Computed values

formula & space group & method & shear modulus (Hill average) [GPa] & Young's modulus (Hill average) [GPa] & elastic constant C11 [GPa] & elastic constant C12 [GPa] & elastic constant C13 [GPa] & elastic constant C33 [GPa] \\
\hline
RhPt$_{2}$Zn & I4/mmm, no. 139 & PET-OMat-S (machine-learned potential) & 62.40 & 169.5 & 254.1 & 179.4 & 169.5 & 252.8 \\